{"formula": "rhombohedral Li2AgTlCl6", "sg": "R3", "case": "Sn_Tl, 1 in 4", "xc": "HSE", "remark": "doubtful: a missing or small moment may come from starting with too little spin, or none", "substitution energy [eV]": -0.38}
{"formula": "monoclinic Ba3Sc2Bi4(110)", "sg": "C2/m", "case": "13.8 Å film", "xc": "HSE", "VBM depth below vacuum [eV]": 3.65}